First-principles data

- Fe$_{7}$Sn$_{7}$F$_{34}$ [C2/m, monoclinic], keeping the Fe$_{7}$Pb$_{7}$F$_{34}$ lattice: r2SCAN largest local magnetic moment (spin contribution) 4.089 μ_B
- Ba$_{2}$VO$_{3}$H [Immm, orthorhombic]: PBEsol (remark: doubtful: two programs disagree under PBEsol) largest local magnetic moment (spin contribution) 1.270 μ_B
- NpOSe [P4/nmm], +2.4% uniaxial strain along [100]: HSE06 (remark: doubtful: the cells may be in different spin or electronic states, so their differences needn't come from the stated change) largest local magnetic moment (spin contribution) 3.100 μ_B
- vanadium ditelluride [P6$_{3}$mc, hexagonal], +0.75% (0001) biaxial strain: HSE06 largest local magnetic moment (spin contribution) 1.802 μ_B
- CsCoTiO$_{4}$ [Cm, monoclinic]: PBE+U largest local magnetic moment (spin contribution) 2.930 μ_B
- Mn6 S1 Se1 Te4 [P3m1, #156]: MS0 largest local magnetic moment (spin contribution) 4.552 μ_B
- CaVO$_{2}$ [C2/m, monoclinic]: sX-LDA largest local magnetic moment (spin contribution) 2.661 μ_B
- Ba$_{2}$VInAl$_{2}$S$_{8}$ [P-42m, tetragonal]: LDA largest local magnetic moment (spin contribution) 1.743 μ_B
- Mn$_{2}$CrSnS$_{6}$ [R3, rhombohedral]: r2SCAN largest local magnetic moment (spin contribution) 4.195 μ_B
- cesium hexafluororhenate(IV) [P-3m1, trigonal], -0.75% (0001) biaxial strain: PBEsol largest local magnetic moment (spin contribution) 2.455 μ_B, E$_{strain}$ 0.539 meV per atom, average in-plane stress (σ$_{xx}$ + σ$_{yy}$)/2 (tensile > 0) -0.357 GPa
- BaLaFeSnO$_{6}$ [Pc, monoclinic], ferromagnetically ordered: TASK largest local magnetic moment (spin contribution) 4.200 μ_B
- C$_{8}$H$_{28}$F$_{6}$N$_{2}$O$_{4}$V$_{2}$ [P-1, triclinic]: r2SCAN+D3(BJ)+SOC largest local magnetic moment (spin contribution) 1.032 μ_B, highest atom-resolved orbital moment m$_{L}$ in absolute value 0.012 μ_B
- SrNi$_{3}$O$_{4}$ [P4/mmm, tetragonal]: HSE06 largest local magnetic moment (spin contribution) 0.001 μ_B
- TlNiGaF6 [P312]: LDA largest local magnetic moment (spin contribution) 1.625 μ_B
- Cr2Br7Cl [Cm]: PBE0-1/3 largest local magnetic moment (spin contribution) 2.958 μ_B
- CsLiFeS$_{2}$ [Cmme, orthorhombic], up-up-down spin configuration: WC largest local magnetic moment (spin contribution) 2.905 μ_B, energy relative to the FM-initialized state 18.49 meV per Fe atom